First-principles data

- InGaZnO4 (amorphous, quench rate = 3 K/ps), Zn atom (bonded to 4 O; 3.95 Å from the defect) at an O vacancy (charge 0; the missing O was bonded to 1 In, 1 Ga and 1 Zn; nearest metals Ga at 1.5 Å, Zn at 1.8 Å, In at 1.8 Å, In at 3.4 Å and Zn at 3.4 Å): HSE06 on r2SCAN geometries (remark: such values missed their lab check; a learned potential made the glass) C_Q(⁶⁷Zn) -21.7 MHz